Simulation summary

Q: What does HSE06-D3//r2SCAN+rVV10 give for atomic H adsorbed on α-cristobalite SiO2(101) with 4.9 OCH3 per nm² (coverage 0.61 per nm²) (remark: not checked against measurements; at best metastable, as a reacted form is lower in r2SCAN+rVV10)?
A: The E_ads (negative for stable adsorption) is -0.02 eV and the adsorption energy per half H2 molecule consumed, free H2 as reference is 2.24 eV.